Computed values

Calculations on the aluminum interstitial in hexagonal Ti<sub>3</sub>SiN<sub>2</sub> [P6<sub>3</sub>/mmc] with r2SCAN yield a single-Al insertion potential of -0.77 V, a volume change on inserting one Al atom of 15.0 Å3 and a total magnetic moment of the cell with one extra Al atom relative to the pristine cell of 0.00 μ_B.
Calculations on the aluminum interstitial in hexagonal Ni<sub>5</sub>Ge<sub>2</sub> [P6<sub>3</sub>cm] with r2SCAN yield a single-Al insertion potential of 0.20 V, a volume change on inserting one Al atom of 11.2 Å3 and a total magnetic moment of the cell with one extra Al atom relative to the pristine cell of 0.00 μ_B.